Calculated properties

Co4RhNi in P-6m2, hexagonal | DFT (PBEsol) | net moment 1.31 μB/atom
La3YIn4 in P4/mmm, tetragonal | r2SCAN meta-GGA | energy of formation -0.65 eV/atom
Pd3Ga7 in Im-3m | r2SCAN meta-GGA | energy of formation -0.41 eV/atom
SnTe2 (tin ditelluride) in Pa-3, cubic, (111) biaxial strain, ε = -1.5% | r2SCAN meta-GGA | volume 36.4 Å³/atom
Au5Ge in C2/m, on the lattice of Pt5Ge | DFT (PBEsol) | mean distance to the nearest neighbour 2.699 Å | mean distance from the Au site to its first shell of neighbours 2.821 Å
Ru6Al4SiGe in C2/m, monoclinic | TM | reflectance at 589 nm 28.67 % | refractive index at 589 nm 2.674 | extinction coefficient at 589 nm 1.223 | refractive index at 193 nm 2.868 | extinction coefficient at 193 nm 1.486
tetragonal yttrium disilicide | PET-OMat-S (machine-learned potential) | shear modulus (Hill average) 23.72 GPa | Young's modulus (Hill average) 64.91 GPa | elastic constant C11 105.7 GPa | elastic constant C12 81.32 GPa | elastic constant C13 67.01 GPa | elastic constant C33 101.1 GPa
MoCo2NiSi5 in Cm, +1% uniaxial strain along [001], other dimensions held | r2SCAN meta-GGA | density of states within about 0.2 eV of the Fermi level 0.111 states/eV per atom | energy relative to the unstrained cell 1.303 meV/atom | uniaxial stress, positive in tension 3.198 GPa
CH4N2Se in Pmc2_1, orthorhombic, external pressure of 3 GPa | PET-MAD-S 1.6+D3(BJ) (machine-learned potential) | volume 9.5 Å³/atom
TiTaNiCu2 in P4/nmm, tetragonal, (110) biaxial strain, ε = -1.2% | r2SCAN meta-GGA | density of states within about 0.2 eV of the Fermi level 0.468 states/eV per atom | energy relative to the unstrained cell 4.989 meV/atom | mean in-plane stress, positive in tension -4.414 GPa
C3H9ClSn in P2_1/m, monoclinic | r2SCAN+D3(BJ) | mean electron mass 0.58 m_e
C6H6N2O4S in Cc, monoclinic | DFT-LDA (remark: doubtful: it includes the strain energy of another functional's geometry) | energy of formation -0.40 eV/atom
Ir8AgAu in P2/m, monoclinic | HSE06 hybrid DFT | computed band gap 0.00 eV
CdHg2ZnTe4 in P-4m2, tetragonal | r2SCAN meta-GGA | hole mass (harmonic mean over directions) 0.083 m_e | shear modulus (Hill average) 15.79 GPa | Young's modulus (Hill average) 42.15 GPa | elastic constant C11 67.80 GPa | elastic constant C12 23.05 GPa
CaSn2Te3 in P-3m1 | DFT-LDA | mean electron mass 0.15 m_e
Sr2FeMoO6 (strontium iron molybdenum oxide) in P4/mmm, tetragonal | DFT (PBEsol) | computed band gap 0.00 eV; vs experiment: Sr2FeMoO6 (double perovskite, P4/mmm): band gap 0 eV (metallic, no gap)
Li2TlAsS4 in I-42m, +0.5% biaxial strain in the (100) plane | HSE06 hybrid DFT | computed band gap 2.36 eV
Pb2HfTiO6 in Fm-3m, cubic | DFT (PBEsol) | elastic constant C44 58.92 GPa | Poisson's ratio (Hill average) 0.320 | longitudinal speed of sound in a polycrystal 5.503 km/s | transverse speed of sound in a polycrystal 2.832 km/s | elastic Debye temperature 402.5 K
W2ReTe4Se2 in P3m1, trigonal | HSE06 hybrid DFT | density of states within about 0.2 eV of the Fermi level 0.130 states/eV per atom
Zr4In2AlGa in Cmmm, orthorhombic, (001) biaxial strain, ε = +1% | DFT (PBEsol) | volume 20.2 Å³/atom
NbWB2 in P1, P1 order with 60% unlike pairs | DFT (PBEsol) (remark: doubtful: it relaxed to a cell whose proportions differ from the given one's by over 8%) | volume 10.7 Å³/atom
Al6P3AsSb2 in P3m1, trigonal | DFT (PBEsol) | elastic Debye temperature 384.7 K
CoNi3Cu4 in R3m, rhombohedral | EAM (force field) | elastic constant C44 59.23 GPa | Poisson's ratio (Hill average) 0.289 | longitudinal speed of sound in a polycrystal 5.117 km/s | transverse speed of sound in a polycrystal 2.789 km/s | elastic Debye temperature 412.0 K
GdInCl6 in C2/c, monoclinic | rev-vdW-DF2 | density 3.529 g/cm³ | mean distance to the nearest neighbour 2.593 Å | lattice constant a 12.05 Å | lattice constant b 11.62 Å | lattice constant c 6.621 Å | β of the conventional cell 100.3 °